{"compound": "Y2Ir3Zn", "space_group": "R-3m", "system": "Rh substituting for Ir, 1 in 12", "method": "PBEsol", "density of states within about 0.4 eV of the Fermi energy [states/eV per atom]": 0.721}
{"compound": "Sn2SiGeS4Se4", "space_group": "P1", "method": "r2SCAN+D3(BJ)", "remark": "doubtful", "directionally averaged hole effective mass (harmonic mean) [m_e]": 0.569}
{"compound": "K3H2F", "space_group": "Immm", "system": "(100) surface, 5.8 Å film", "method": "HISS", "theoretical lowest direct band-gap energy E_dir [eV]": 4.063}
{"compound": "Ti3Al", "space_group": "Pmmn", "system": "(100) surface, 9.2 Å film", "method": "r²SCAN", "E_vac − EF [eV]": 4.45}
{"compound": "Ba5Mg4Ga", "system": "slab cut parallel to the (110) plane, approximately 9 Å thick, {110} in cubic notation, with germanium replacing the outermost gallium", "method": "r²SCAN", "density of states within about 0.2 eV of the Fermi energy [states/eV per atom]": 0.966}
{"compound": "Ti2Pt3Zn", "space_group": "C2/m", "system": "(100) surface, 4.1 Å film", "method": "SOGGA", "density of states within about 0.2 eV of the Fermi energy [states/eV per atom]": 0.817, "spin polarization around the Fermi energy [%]": 1.82, "largest local magnetic moment (spin contribution) [μB]": 0.045}
{"compound": "Cr3Si-type Nb3Rh", "system": "point defect Au_Rh, with 25% gold", "method": "r²SCAN", "lattice parameter along the a axis [Å]": 5.166, "⟨dNN⟩ (dopant site, 12-fold coordination) [Å]": 2.922, "relative change in volume per atom [%]": 1.065}
{"compound": "TaV2Ga", "space_group": "P4/mmm, no. 123", "system": "point defect Pb_Ga, on 1 of 8 sublattice sites", "method": "r²SCAN", "substitutional energy [eV]": 1.76}
{"compound": "Lu4SeS3", "space_group": "Pm-3m, no. 221", "method": "r2SCAN+D4+SOC", "density of states within about 0.4 eV of the Fermi energy [states/eV per atom]": 0.390}
{"compound": "Ta8Ga2AlGeC4", "space_group": "Imm2, no. 44", "method": "r²SCAN", "theoretical density [g/cm^3]": 12.68, "mean nearest-neighbour distance [Å]": 2.331, "lattice parameter along the a axis [Å]": 3.125, "cell length b [Å]": 26.98, "c lattice constant [Å]": 5.389, "avg. distance from Al to its 12 NNs [Å]": 2.958}
{"compound": "Sc5Ga2Si", "space_group": "Fmmm, no. 69", "system": "neutral point defect Sc_Ga, supercell of 32 atoms", "method": "PBEsol", "remark": "doubtful: it relaxed to a cell whose proportions differ from the given one's by over 8%", "density of states within about 0.4 eV of the Fermi energy [states/eV per atom]": 1.126}
{"compound": "Pb4S3Te", "space_group": "Pm, no. 6", "method": "r2SCAN+rVV10", "lattice parameter along the a axis [Å]": 6.206, "cell length b [Å]": 4.286, "c lattice constant [Å]": 8.632}
{"compound": "Ca2Pt4Al3Si", "space_group": "P-4m2", "system": "neutral Al-on-Pt antisite (site 1 of 3), 30-atom cell", "method": "r²SCAN", "mean radial displacement of the defect's first coordination shell (positive outward) [Å]": 0.095, "largest displacement magnitude among host-lattice atoms [Å]": 0.144}
{"compound": "MgSiPAs", "space_group": "I212121", "system": "Se substituting for As, 1 in 10", "method": "HSE06", "theoretical maximum gap around the Fermi energy [eV]": 1.892, "theoretical electronic gap between occupied and empty levels [eV]": 0.000}
{"compound": "Cs2NaFeH6", "space_group": "P-3m1, no. 164", "system": "(11-20)-oriented surface, 12.3 Å thick layer", "method": "HSE06", "remark": "doubtful: it includes the strain energy of another functional's geometry", "surface energy σ [J/m2]": -0.28}
{"compound": "Na2TlPO4", "space_group": "I-42m, no. 121", "method": "PBEsol", "mean electronic dielectric constant ε∞": 3.433, "orientationally averaged refractive index in the long-wavelength limit": 1.853, "refractive index difference ne − no": 0.015}